Computed values

According to TASK, substitutional Ga on the As site near the interface of Al2O3 on In0.5Ga0.5As(110) (distance into In0.5Ga0.5As from interface 1 of 5.1 Å, interface 1 being the upper (110) face of In0.5Ga0.5As against Al2O3, neighbours 2 Ga + 2 In) (remark: one site in one model; the same calculation in HSE06 missed its lab check) has an Et − Ev (0/-1), In0.5Ga0.5As of 0.18 eV and an Et − Ev (-1/-2), In0.5Ga0.5As of 0.60 eV.